Simulation summary

We ran r2SCAN meta-GGA on Rh2GaSi (P4/mmm) and found that its mean atoms-in-molecules (AIM) basin volume for Rh is 15.9 Å³, its mean atoms-in-molecules (AIM) basin volume for Ga is 12.3 Å³ and its mean atoms-in-molecules (AIM) basin volume for Si is 9.0 Å³.
When Au4GaSn5 (Immm) is calculated with r2SCAN meta-GGA, the mean atoms-in-molecules (AIM) basin volume for Au is 26.4 Å³, the mean atoms-in-molecules (AIM) basin volume for Ga is 20.4 Å³ and the mean atoms-in-molecules (AIM) basin volume for Sn is 24.3 Å³.
We ran r2SCAN meta-GGA on Ce2PaO6 (Immm) and found that its mean atoms-in-molecules (AIM) basin volume for Ce is 15.7 Å³, its mean atoms-in-molecules (AIM) basin volume for Pa is 15.1 Å³ and its mean atoms-in-molecules (AIM) basin volume for O is 12.7 Å³.
When Co2CrIn Heusler alloy is calculated with r2SCAN meta-GGA, the mean atoms-in-molecules (AIM) basin volume for Co is 13.7 Å³, the mean atoms-in-molecules (AIM) basin volume for Cr is 11.5 Å³ and the mean atoms-in-molecules (AIM) basin volume for In is 15.7 Å³.
We ran r2SCAN meta-GGA on GdCuOSe (P4/nmm) and found that its mean atoms-in-molecules (AIM) basin volume for Gd is 15.4 Å³, its mean atoms-in-molecules (AIM) basin volume for Cu is 13.3 Å³, its mean atoms-in-molecules (AIM) basin volume for O is 12.3 Å³ and its mean atoms-in-molecules (AIM) basin volume for Se is 25.7 Å³.
When CoPd6Cu5 (Immm) is calculated with r2SCAN meta-GGA, the mean atoms-in-molecules (AIM) basin volume for Co is 10.6 Å³, the mean atoms-in-molecules (AIM) basin volume for Pd is 15.7 Å³ and the mean atoms-in-molecules (AIM) basin volume for Cu is 10.9 Å³.
We ran r2SCAN meta-GGA on Sr2Pt6Ge3 (P-62m) and found that its mean atoms-in-molecules (AIM) basin volume for Sr is 16.7 Å³, its mean atoms-in-molecules (AIM) basin volume for Pt is 22.1 Å³ and its mean atoms-in-molecules (AIM) basin volume for Ge is 15.4 Å³.
We ran r2SCAN meta-GGA on Mg6Ni5Rh (Cmmm) and found that its mean atoms-in-molecules (AIM) basin volume for Mg is 5.3 Å³, its mean atoms-in-molecules (AIM) basin volume for Ni is 21.6 Å³ and its mean atoms-in-molecules (AIM) basin volume for Rh is 26.5 Å³.